First-principles data

H5 Nd1 Os1 in Cmcm
functional: r2SCAN meta-GGA
nearest-neighbour bond length d(Os–H): 1.69 angstrom
nearest-neighbour bond length d(Nd–H): 2.37 angstrom

Al2 As1 Sc5 in I4/mcm
functional: r2SCAN meta-GGA
nearest-neighbour bond length d(Sc–Al): 2.80 angstrom
nearest-neighbour bond length d(Sc–As): 2.86 angstrom

At1 Bi1 Cd1 O2 in P2₁/m
functional: r2SCAN+rVV10
nearest-neighbour bond length d(Bi–O): 2.15 angstrom
nearest-neighbour bond length d(Cd–O): 2.26 angstrom
nearest-neighbour bond length d(Cd–At): 2.94 angstrom

FeCo14Zn in Amm2
functional: r2SCAN meta-GGA
NN Co–Co separation: 2.44 angstrom
nearest-neighbour bond length d(Co–Zn): 2.48 angstrom
nearest-neighbour bond length d(Fe–Co): 2.49 angstrom

double perovskite Pr₂CoTiO₆
functional: r2SCAN+U
nearest-neighbour bond length d(Ti–O): 1.96 angstrom
nearest-neighbour bond length d(Co–O): 2.09 angstrom
nearest-neighbour bond length d(Pr–O): 2.38 angstrom

I2 In1 Tl1 in Amm2
functional: r2SCAN+rVV10
nearest-neighbour bond length d(In–I): 3.10 angstrom
nearest-neighbour bond length d(Tl–I): 3.43 angstrom

Mo1 Nb4 Ti4 in I4/mmm
functional: r2SCAN meta-GGA
nearest-neighbour bond length d(Ti–Mo): 2.70 angstrom
NN Nb–Nb separation: 2.79 angstrom

Cu3 Mg3 Y1 in P6₃/m
functional: r2SCAN meta-GGA
NN Cu–Cu separation: 2.60 angstrom
nearest-neighbour bond length d(Mg–Cu): 2.64 angstrom
nearest-neighbour bond length d(Y–Cu): 2.82 angstrom